DFT results

Crystal & Space group & System & Theory & Remark & Result \\
\hline
ScSbO4 & P-4m2 & - & revTPSS & doubtful: it includes the strain energy of another functional's geometry & heat of formation -2.20 eV per atom \\
rhombohedral Hg$_{2}$SeTe & R3m, rhombohedral & - & r²SCAN & - & V/N 32.5 A^3/atom \\
rhombohedral Ga$_{5}$PAs$_{4}$ & R3m, rhombohedral & +0.5% biaxial strain in the (0001) plane & PBE+D3(BJ) & - & directional harmonic mean hole mass ⟨1/m$_{h}$*⟩⁻¹ 0.094 m_e \\
orthorhombic AlCaLiP$_{2}$ & Pmmm, orthorhombic & -2.25% biaxial strain in the (001) plane & DFT-LDA & doubtful & strain energy 6.756 meV/atom \\